DFT results

Formula; Space group; System; Theory; Result
Ag2GaTe4V; No. 82; uniaxial strain ∥ [001]: +3%; PBE0; largest atomic spin magnetic moment 2.011 μ_B
HfNbP2; No. 187; +1.5% strain along [1-100], no Poisson relaxation; MACE-MPA-0 (machine-learned potential); "E_strained − E_unstrained 1.840 meV per atom; uniaxial stress (+ tensile, − compressive) 2.329 GPa"